Simulation summary

[DFT-r2SCAN] V2Fe (space group P-3m1): density of states within about 0.2 eV of the Fermi level = 0.454 states/eV per atom
[AM05] Na6CdSn2 (space group C2/m): density of states within about 0.2 eV of the Fermi level = 0.151 states/eV per atom
[DFT-r2SCAN] Hf6ZnBi2 (space group P-62m): density of states within about 0.2 eV of the Fermi level = 0.413 states/eV per atom
[WC] Y2Ir2Co (space group Immm), 15 GPa: density of states within about 0.2 eV of the Fermi level = 0.971 states/eV per atom, spin polarisation near the Fermi level = -43.81 %, largest spin moment on one atom = 0.837 μB
[DFT-r2SCAN] Zr3Fe2Cu (space group P4/mmm): density of states within about 0.2 eV of the Fermi level = 0.577 states/eV per atom
[DFT-HSE06] Sc2Pd2Pb (space group P4/mbm), +1.5% biaxial strain parallel to (110): density of states within about 0.2 eV of the Fermi level = 0.402 states/eV per atom, mean in-plane stress, positive in tension = 2.119 GPa
[DFT-HSE06] Cu3Ag (space group P6_3/mmc): density of states within about 0.2 eV of the Fermi level = 0.237 states/eV per atom
[WC] HfMo3N4 (space group C2/m): density of states within about 0.2 eV of the Fermi level = 0.360 states/eV per atom
[DFT-PBEsol] TaRh (space group P2_1/m): density of states within about 0.2 eV of the Fermi level = 0.665 states/eV per atom, mean Fermi velocity = 4.721 10⁵ m/s, shear modulus (Hill average) = 84.96 GPa, Young's modulus (Hill average) = 229.0 GPa, energy relative to the Pmma structure = 8.58 meV/atom, Poisson's ratio (Hill average) = 0.347
[MS-B86bl] TaRuGe (space group P-6m2): density of states within about 0.2 eV of the Fermi level = 0.464 states/eV per atom, mean Fermi velocity = 6.226 10⁵ m/s
[HSE12s] MoAu7 (space group P-6m2): density of states within about 0.2 eV of the Fermi level = 0.452 states/eV per atom
[vdW-DF3-opt2] Ni3Se2 (space group Cmcm): density of states within about 0.2 eV of the Fermi level = 0.808 states/eV per atom
[DFT-r2SCAN] Al5PAs4 (space group R-3m), uniaxial [0001] strain of +3.6%: density of states within about 0.2 eV of the Fermi level = 0.306 states/eV per atom, energy relative to the unstrained cell = 9.173 meV/atom, uniaxial stress, positive in tension = 4.797 GPa
[rev-vdW-DF2] PtNi2Te3Se3 (space group R3): density of states within about 0.2 eV of the Fermi level = 0.476 states/eV per atom
[DFT-PBEsol] Rh4NiCu5 (space group P3m1) (remark: doubtful): density of states within about 0.2 eV of the Fermi level = 1.038 states/eV per atom
[BLYP] MgNi5Sn (space group P4/mmm): density of states within about 0.2 eV of the Fermi level = 1.281 states/eV per atom